Computed values

Within Stillinger-Weber (force field), CdHgZnSe3 [#44] is found to have a bulk modulus of 57 GPa.
Within MEAM (force field), rock-salt TiC ((111) biaxial strain, ε = +1%) (remark: without LO-TO splitting) is found to have a highest optical phonon frequency at Γ of 697 cm-1.